compound, functional, result
the gas-phase reaction MoBr5 + SiH4 → MoHBr4 + SiH3Br, PBE0-D3(BJ), magnitude of the imaginary frequency at the transition state 143 cm⁻¹; length of the Si-H bond being cleaved at the first-order saddle point 1.661 Å; length of the Mo-Br bond being cleaved at the first-order saddle point 2.660 Å; Mo-H distance of the forming bond at the TS 1.769 Å; Br-Si distance of the forming bond at the TS 2.619 Å
gas-phase reaction HfH4 + H2S → HfH3(SH) + H2, PBE0-D3(BJ), magnitude of the imaginary frequency at the transition state 366 cm⁻¹; length of the S-H bond being cleaved at the first-order saddle point 1.454 Å; length of the Hf-H bond being cleaved at the first-order saddle point 1.892 Å; forming H-H bond length in the transition state 1.371 Å; Hf-S distance of the forming bond at the TS 2.766 Å
the gas-phase reaction ZnMe(iBu) → ZnHMe + Me2C=CH2, PBE0-D3(BJ), magnitude of the imaginary frequency at the transition state 726 cm⁻¹; length of the C-H bond being cleaved at the first-order saddle point 1.676 Å; length of the Zn-C bond being cleaved at the first-order saddle point 2.087 Å; Zn-H distance of the forming bond at the TS 1.664 Å
the gas-phase reaction AlMe2(NiPr2) → AlMe2(NHiPr) + propene, PBE0-D3(BJ), magnitude of the imaginary frequency at the transition state 1109 cm⁻¹; length of the C-H bond being cleaved at the first-order saddle point 1.688 Å; length of the N-C bond being cleaved at the first-order saddle point 1.545 Å; N-H distance of the forming bond at the TS 1.163 Å
gas-phase reaction SiH3(NsBu2) + H2O → SiH2(NsBu2)(OH) + H2, PBE0-D3(BJ), magnitude of the imaginary frequency at the transition state 1154 cm⁻¹; length of the O-H bond being cleaved at the first-order saddle point 1.126 Å; length of the Si-H bond being cleaved at the first-order saddle point 1.765 Å; forming H-H bond length in the transition state 1.133 Å; Si-O distance of the forming bond at the TS 1.896 Å
the gas-phase reaction SiHCl3 + H2O → SiHCl2(OH) + HCl, PBE0-D3(BJ), magnitude of the imaginary frequency at the transition state 304 cm⁻¹; length of the O-H bond being cleaved at the first-order saddle point 1.077 Å; length of the Si-Cl bond being cleaved at the first-order saddle point 2.552 Å; Cl-H distance of the forming bond at the TS 1.714 Å; Si-O distance of the forming bond at the TS 1.770 Å
gas-phase reaction Zr(MeCp)2Me(OMe) + HF → Zr(MeCp)2MeF + MeOH, PBE0-D3(BJ), magnitude of the imaginary frequency at the transition state 173 cm⁻¹; length of the F-H bond being cleaved at the first-order saddle point 1.064 Å; length of the Zr-O bond being cleaved at the first-order saddle point 2.105 Å; O-H distance of the forming bond at the TS 1.275 Å; Zr-F distance of the forming bond at the TS 2.581 Å
the gas-phase reaction ZrCl3(NMe2) → ZrHCl3 + MeN=CH2, PBE0-D3(BJ), magnitude of the imaginary frequency at the transition state 213 cm⁻¹; length of the C-H bond being cleaved at the first-order saddle point 2.040 Å; length of the Zr-N bond being cleaved at the first-order saddle point 2.338 Å; Zr-H distance of the forming bond at the TS 1.883 Å